DFT results

formula  space group  theory  remark  magnetic moment [μB per atom]
Ru4Ca3Ge4  I-43m, cubic  DFT (r2SCAN)  -  0.00
Ag2IrGa  Fm-3m  DFT (r2SCAN)  -  0.00
perovskite calcium manganite  Pnma, orthorhombic  DFT (r2SCAN)  -  0.00
Ta2Sc2N  I4122, tetragonal  DFT (r2SCAN)  the magnetic order is undecided  0.00
K4BN2Cl  Fdd2, orthorhombic  DFT (r2SCAN)  -  0.00
CrY  P4/nmm, tetragonal  DFT (r2SCAN)  -  0.26
WZr2Se7  Pm, monoclinic  r2SCAN+rVV10  -  0.00
ZnBaAs2O5  Cmcm, orthorhombic  DFT (r2SCAN)  -  0.00
Sc2SbTe3  P3m1, trigonal  r2SCAN+rVV10  -  0.00
rocksalt lanthanum monotelluride  Fm-3m, cubic  SCAN  -  0.00
IrTeF7  P21  r2SCAN+rVV10  -  0.00
Zn4SiN4  Cmc21  DFT (r2SCAN)  -  0.00
BaMoAgP3  Pc  DFT (r2SCAN)  -  0.00
ZrCoRh2  P4/mmm  DFT (PBEsol)  -  0.00
InAl2TiO6  Pnnm  r2SCAN+U  -  0.00
IrTa  P21/m, monoclinic  DFT (r2SCAN)  -  0.00
Hf3WN6  Ibca  DFT (r2SCAN)  -  0.00
Ta3SrO4  Amm2, orthorhombic  DFT (r2SCAN)  -  0.00
Pt2MnAsF3  Imma, orthorhombic  r2SCAN+rVV10  -  0.00
MoV2O5  C2/c, monoclinic  hybrid DFT (HSE06)  -  0.00
GaCr4GeC2  P-6m2, hexagonal  DFT (r2SCAN)  -  0.04
NiBi2O5  P-1, triclinic  r2SCAN+U+rVV10  the magnetic order is undecided  0.06
Be2C (beryllium carbide)  P63/mmc, hexagonal  r2SCANh  -  0.00
Al11La5  Imm2, orthorhombic  DFT (r2SCAN)  -  0.00